Calculated properties

With r2SCAN on HSE06 geometries, we obtain for F on C's site next to Ga on Si's site in 4H-SiC (P63mc) (4H polytype, charge +1, spin 1/2, on the hexagonal site of Si and the quasi-cubic site of C, about C1 symmetry, nucleus: F with 2 Si at 1.87 to 1.88 Å, part of the defect, 2.57 Å from the atom with the most spin) (remark: this charge is never the stable one; in a test radical the isotropic part was over 25% off the all-electron value) a Fermi contact hyperfine constant for ¹⁹F of 1630 MHz and a ¹⁹F axial hyperfine parameter (A∥ − a_iso)/2 of 62.2 MHz.